According to one-shot HSE06 on r2SCAN+rVV10 orbitals and geometries, a free-standing (101) slab of polar orthorhombic (Pca21) ZrO₂ with 8 cation layers (polar c axis, 1 O replaced by N on the positive surface and as many H⁺ adsorbed on the negative surface per 37 Å² cell) (remark: not checked against measurements; sensitive to the arrangement of H; the k-mesh can miss a band edge) has an electron affinity of the P+ face measured from the bulk EC of 1.61 eV and a χ (bulk CBM, P⁻ surface) of 1.17 eV.
At the HSE06 on r2SCAN+rVV10 geometries level, a free-standing (001) film of 6 cation layers cut from polar orthorhombic (Pca21) HfO2 (polar axis c, 1×2 cell, with 1 × (O²⁻ added on the positive face and O²⁻ taken off on the negative face) per 52 Å² cell) (remark: not checked against measurements; the k-mesh can miss a band edge) shows an electron affinity of the P+ face measured from the bulk EC of 2.25 eV and a χ (bulk CBM, P⁻ surface) of 2.74 eV.
At the HSE06 on r2SCAN+rVV10 geometries level, a free-standing (100) film of 3 cation layers cut from body-centred tetragonal (P42/mnm) ZnO (indexing cell: 5.5 × 5.5 × 3.3 Å, adsorbates: none) (remark: not checked against measurements; the k-mesh can miss a band edge) shows an EA (bulk band edge, mean of both faces) of 4.27 eV.
According to one-shot HSE06 on r2SCAN+rVV10 orbitals and geometries, a free-standing (001) slab of tetragonal (P42/nmc) Hf₀.₅Zr₀.₅O₂ with 6 cation layers (indexing cell 3.6 × 3.6 × 5.2 Å, alternate-plane Hf/Zr order, adsorbate per face: 2 O as peroxide per 26 Å²) (remark: not checked against measurements; the k-mesh can miss a band edge) has an EA (bulk band edge, mean of both faces) of 4.08 eV.